Simulation summary

When trigonal Ga1 N2 Y1 in P3m1 is calculated with GW (G0W0 from PBE), the computed minimum direct band gap is 1.701 eV.